Computed values

Within r2SCAN, RhPt9In2 (#123) is found to have a Fermi-level DOS projected onto Rh 4d orbitals (per eV per Rh atom) of 1.49, a Fermi-level DOS projected onto Pt 5d orbitals (per eV per Pt atom) of 0.91, a Fermi-level DOS projected onto In 5s orbitals (per eV per In atom) of 0.078 and a Fermi-level DOS projected onto In 5p orbitals (per eV per In atom) of 0.12.
Within r2SCAN, Zn3Ga2Al2 (#2) is found to have a Fermi-level DOS projected onto Zn 3d orbitals (per eV per Zn atom) of 0.014, a Fermi-level DOS projected onto Ga 4s orbitals (per eV per Ga atom) of 0.074, a Fermi-level DOS projected onto Ga 4p orbitals (per eV per Ga atom) of 0.33 and a Fermi-level DOS projected onto Al 3p orbitals (per eV per Al atom) of 0.31.